First-principles data

When kravtsovite (PdAg2S) is calculated with r²SCAN, from the optical spectrum, the Drude plasma energy ħω_p is 2.25 eV. We ran r2SCAN on cubic double perovskite Ba2ScTaO6 and found that its modulus of rigidity is 103 GPa and its Young modulus is 255 GPa. We ran r2SCAN on Mg3InN(111) surface [No. 221] and found that its E_surf is 1.03 J m⁻². We ran TASK on Rb2TeF7 [No. 15] and found that its theoretical TASK lowest direct band gap minus fundamental band gap is 0.06 eV. When Y4BiSe2 [No. 63] is calculated with r2SCAN, the mass density is 6.30 g cm⁻³, the decomposition energy ΔEd (compound minus competing phases) is 20 meV/atom, the cohesive energy (E_coh) is 4.86 eV/atom and the N(EF) is 0.45 per eV per atom. We ran optB86b-vdW on laughing gas [No. 62] and found that its magnetic moment per atom is 0.00 μB/atom. We ran r²SCAN+rVV10 on diamond (carbon) and found that its magnetic moment per atom is 0.00 μB/atom. We ran r2SCAN on Sr2Au6Ge3 [No. 167] and found that its ρ(300 K) is 99.5 uOhm cm. We ran r2SCAN on Pt5InP [P4/mmm] and found that its spin polarization of the current (negative for minority spin) is 0.00 %, its min. plasma freq. over all directions is 3.24 eV, its intraband plasma frequency maximised over crystal directions is 3.90 eV, its ρλ is 29.1 10⁻¹⁶ Ω m², its product of bulk resistivity and mean free path along the most favourable axis is 22.3 10⁻¹⁶ Ω m² and its resistivity times electron mean free path along the axis where the product is largest is 34.3 10⁻¹⁶ Ω m². When BiInTe [No. 156] is calculated with r²SCAN+rVV10, the mass density is 6.91 g cm⁻³, the decomposition energy ΔEd (compound minus competing phases) is 37 meV/atom, the cohesive energy (E_coh) is 2.83 eV/atom and the N(EF) is 0.05 per eV per atom. We ran r2SCAN on LiBe4P3 [No. 63] (temperature: 300) and found that its maximum directional lattice thermal conductivity at 300 K from the Boltzmann transport equation with r2SCAN is 17.35 W m-1 K-1, its direction-averaged phonon thermal conductivity of the isotopically pure crystal at 300 K from the Boltzmann transport equation with r2SCAN is 12.29 W m-1 K-1, its relative weight of four-phonon processes in the scattering of heat-conducting phonons at 300 K (r2SCAN Boltzmann transport) is 8.7 %, its Λ50 at 300 K (phonon BTE, r2SCAN) is 27.2 nm, its κph,a (300 K, r2SCAN BTE) is 17.35 W m-1 K-1 and its r2SCAN lattice thermal conductivity κL in the b direction at 300 K from the phonon Boltzmann equation is 9.10 W m-1 K-1. When Hf3AlN [Cmcm] (no spin) is calculated with r2SCAN, the formation energy from the elements is -1.05 eV/atom. When Ga2AlN3 [No. 36] is calculated with r²SCANh, the low-frequency dielectric constant is 9.0. We ran r2SCAN on Ni3RhAl4 [No. 123] and found that its phonon-limited resistivity at 300 K along the most conductive direction (r2SCAN) is 7.24 uOhm cm. When CaAgSb [No. 62] is calculated with r2SCAN, the mass density is 5.98 g cm⁻³, the decomposition energy ΔEd (compound minus competing phases) is 7 meV/atom and the cohesive energy (E_coh) is 3.30 eV/atom. We ran r2SCAN on Hf2Zn3 [No. 139] and found that its bulk modulus K is 112 GPa.